Simulation summary

Formula; Space group; Functional; Heat of formation [eV per atom]; experimental value
Cs3Pb2PaTe6; C2/m; r2SCAN+rVV10; -1.03; -
InCuNi2; Pmmn; r²SCAN; -0.06; -
Zn3Ag2Ba; P6/mmm; r²SCAN; -0.17; -
USr3N4; P2/c; r²SCAN; -1.29; -
V2Li3Na3F12; R-3c; r2SCAN+U; -3.18; -
RuZn2Cl8; P-1; r2SCAN+rVV10; -1.11; -
Al3Ni12As; P4/mmm; r²SCAN; -0.36; -
CuCe2Br8; P1; r2SCAN+rVV10; -1.67; -
FeAu2InO6; C2/c; r2SCAN+U; -0.98; -
Hf5InS8; C2/m; r²SCAN; -1.58; -
CuNi5Sb2; I4/mmm; r²SCAN; -0.05; -
ordered TiGe1.5Si0.5; Pmma; r²SCAN; -0.43; -
platinum(II) bromide (PtBr2); R-3m; r2SCAN+rVV10; -0.26; PtBr2 (phase not stated): formation enthalpy -82 kJ/mol (298 K)
Ru3W; Pm-3m; r²SCAN; -0.01; -
Cs2LaPuS4; P2/m; r2SCAN+rVV10; -2.07; -
CmPtP; P-6m2; r²SCAN; -1.39; -
NbTiZr; C2/m; r²SCAN; 0.09; -
Sc2H2Br3Cl; P3m1; r2SCAN+rVV10; -1.62; -
CeCmPo6; Amm2; r2SCAN+rVV10; -0.90; -
S2I2O11; Pna21; r2SCAN+rVV10; -0.80; -
PuYK2Te4; P2/m; r2SCAN+rVV10; -1.56; -
YRhSn2; Cmcm; r²SCAN; -0.77; -
K6CdF8; Fm-3m; r²SCAN; -2.85; -
NpTlRb2F8; I-4m2; r²SCAN; -3.19; -
InRh4Ta3; Pmma; r²SCAN; -0.47; -
C12H8N4NiO2; P21/c; r2SCAN+rVV10; -0.11; -
TaHf3Ca3N8; R-3m; r²SCAN; -1.57; -
ZnPt3Ce2Si4; P-4m2; r²SCAN; -1.05; -
Rh2YSi4; Pnma; r²SCAN; -0.78; -
Ir2Rh3W; Pmmn; r²SCAN; -0.19; -
SrCaVP2O8; P-1; r2SCAN+U; -2.96; -
Mo4EuK5O16; P2/m; r²SCAN; -2.38; -